crystal; symmetry; system; theory; Seebeck coefficient at 900 K (doping 1e+18 per cm³) [μV/K]; Seebeck coefficient at 900 K (doping 1e+19 per cm³) [μV/K]; Seebeck coefficient at 900 K (doping 1e+20 per cm³) [μV/K]; Seebeck coefficient at 900 K (doping 1e+21 per cm³) [μV/K]
orthorhombic Sr₃CaS₄; No. 65; positive charge carriers (holes); HSE06 with spin–orbit coupling; 716; 518; 324; 153